DFT results

The point defect Au$_{\mathrm{Ge}}$ in germanium-I (total magnetization (μB): 0 for q = +1, 1 for q = 0) was studied in HISS (remark: the spin is unsure), where its mass-weighted displacement ΔQ between the charge states (+1/0) equals 2.25 amu^½ Å and its largest displacement of an atom between the charge states (+1/0) equals 0.08 Å.

Within ωB97M-V//ωB97X-D3(BJ), gaseous CHF2O⁻ (anion of: difluoromethoxy radical) is found to have a ground-state spin multiplicity of 1.

the gas-phase dissociative electron attachment e⁻ + Mo(MeCp)(CO)2(NO) → Mo(MeCp)(CO)2 + NO⁻ was studied in PBE0-D3(BJ)//ωB97X-D3(BJ) (remark: not checked against measurements), where its thermochemical threshold energy at 0 K equals 3.26 eV.

Within r2SCAN, an O atom (bonded to 1 In and 3 Zn; 3.38 Å from the defect) at an O vacancy (charge 0; the missing O was bonded to 3 In and 1 Zn; nearest metals In at 2.0 Å, In at 2.0 Å, In at 2.7 Å, Zn at 2.7 Å and Zn at 2.9 Å) in a-InZnO (In:Zn = 1:3) (remark: such values missed their lab check; a learned potential made the glass; it may ionize in a larger cell; the sign means little, as η is near 1) is found to have a quadrupole coupling C_Q of ¹⁷O of -2.86 MHz and a field-gradient asymmetry η of 0.95.